Simulation summary

At the r²SCAN level, HgSe [P3221] (-2.25% uniaxial strain along [1-100]) shows an E$_{strain}$ of 0.815 meV atom⁻¹ and a σ (uniaxial, tension positive) of -0.421 GPa. According to PBEsol, In$_{2}$CdGeSbAs$_{3}$ [Cm] (+1.5% uniaxial strain along [010]) has an E$_{strain}$ of 1.275 meV atom⁻¹ and a σ (uniaxial, tension positive) of 0.964 GPa. According to r²SCAN, GaB2P3 [P3m1] (+1.6% biaxial strain in the (0001) plane, other dimensions held) has an E$_{strain}$ of 6.860 meV atom⁻¹ and an average in-plane stress (tensile positive) of 4.737 GPa. According to SevenNet-0 (machine-learned potential), GaNb [Cmcm] (-1% biaxial strain in the (010) plane) has an E$_{strain}$ of 2.432 meV atom⁻¹ and an average in-plane stress (tensile positive) of -2.354 GPa. According to r2SCAN+SOC, Ba$_{3}$As$_{2}$P$_{4}$N$_{8}$O$_{6}$ [P-1] (+1.2% uniaxial strain along [001]) has an E$_{strain}$ of 0.976 meV atom⁻¹ and a σ (uniaxial, tension positive) of 1.906 GPa. At the SevenNet-l3i5 (machine-learned potential) level, B2 RuV [Pm-3m] (-1.5% biaxial strain in the (110) plane) shows an E$_{strain}$ of 4.488 meV atom⁻¹ and an average in-plane stress (tensile positive) of -3.642 GPa. At the SevenNet-l3i5 (machine-learned potential) level, Ga$_{3}$RuMg$_{2}$ [R-3m] (-3% biaxial strain in the (0001) plane) shows an E$_{strain}$ of 11.84 meV atom⁻¹ and an average in-plane stress (tensile positive) of -3.879 GPa. At the LDA level, HgCd$_{2}$SeTe$_{2}$ [Cm] (+3.38% shear strain between [001] and [010]) shows an E$_{strain}$ of 2.350 meV atom⁻¹ and a shear stress τ of 0.724 GPa.